half-Heusler NiVSb was studied in r2SCAN, where its width of the hyperbolic range of photon energy equals 0.00 eV, its chroma C* equals 4, its lightness L* equals 72, its redness a* equals -1, its yellowness b* equals -4 and its least plasma energy over polarisations equals 1.30 eV.